Simulation summary

magnesium oxide (MgO) (No. 225), N-H pair (N(O)–H(i)), charge +1, spin 1/2, about Cs symmetry, nucleus: O with 6 Mg at 2.10 to 2.12 Å, 2.96 Å from the atom with the most spin, mean of 2 alike / HSE06 / isotropic ¹⁷O hyperfine coupling a: -0.72 MHz / axial ¹⁷O hyperfine coupling b (A∥ = a + 2b): -2.21 MHz / quadrupole coupling eQVzz/h of ¹⁷O: 0.30 MHz / field-gradient asymmetry η: 0.65 / net spin on the atom (in its Voronoi cell): 0.011 electrons / net p spin on the atom (in its PAW sphere): 0.009 electrons
AlLuSi (No. 63) / r2SCAN+SOC (remark: not checked against measurements) / electron-phonon coupling constant λ: 0.273 / transport electron-phonon coupling constant λ_tr (along a): 0.282 / transport electron-phonon coupling constant λ_tr (along b): 0.275 / transport electron-phonon coupling constant λ_tr (along c): 0.258 / logarithmic average phonon energy ω_log: 21.0 meV